Simulation summary

rhombohedral GaInO₃ [No. 155]; DFT (PBE); calculated minimum direct band gap 1.661 eV [experimental value: GaInO3 (β-Ga2O3 type, C2/m): band gap = 3.3 eV (approximate)]
Mg3Cd3As4 [P-42m], on the lattice of Mg3Cd3P4; DFT (PBEsol) (remark: doubtful: the gap is so narrow that the bands may be crossed or inverted); calculated band gap E_g 0.11 eV